{"compound": "RbSrCl2Br", "space_group": "#127", "system": "(100)-oriented surface, film 7.6 angstroms in thickness", "method": "GW (G₀W₀@r²SCAN)", "remark": "doubtful", "calculated E_gap [eV]": 7.96}
{"compound": "Ag3LaGa2O6", "space_group": "C2/m", "method": "DFT (r2SCAN)", "shear modulus (VRH average) [GPa]": 37.85, "Hill Young's modulus E_H [GPa]": 103.2, "isotropic Poisson ratio (VRH)": 0.363, "v_L (polycrystal) [km/s]": 5.050, "aggregate shear-wave velocity V_S [km/s]": 2.339, "Debye temperature from elastic constants [K]": 325.8}
{"compound": "ZnWO4", "space_group": "P21/c", "method": "DFT-PBEsol", "E_form [eV/atom]": -1.90, "expt.": "ZnWO4 (P2/c): formation enthalpy -293 kcal/mol (298 K)"}
{"compound": "MgZnO2", "space_group": "#129", "system": "Cu_Zn defect, 1-in-8 replacement", "method": "DFT-PBEsol", "M_tot per cell [μ_B]": 1, "highest spin moment of any atom [μ_B]": 0.590}
{"compound": "Hf2SnSSe5", "space_group": "#8", "system": "ultrathin sheet, 1 monolayer", "method": "SCAN+rVV10", "E_vac − E_CBM [eV]": 5.62}
{"compound": "Rh2Ni3", "space_group": "#71", "system": "(001)-oriented surface, film 19.2 angstroms in thickness", "method": "hybrid DFT (HSE06)", "remark": "doubtful: it includes the strain energy of another functional's geometry", "γ_surf [J m-2]": 1.35}
{"compound": "IrNi", "space_group": "#141", "method": "PET-OMat-S (machine-learned potential)", "V/N [Å3/atom]": 12.7}
{"compound": "K5LiAs2", "space_group": "#166", "method": "DFT (r2SCAN)", "elastic modulus C44 [GPa]": 2.64, "isotropic Poisson ratio (VRH)": 0.321, "v_L (polycrystal) [km/s]": 3.337, "aggregate shear-wave velocity V_S [km/s]": 1.712, "Debye temperature from elastic constants [K]": 179.3}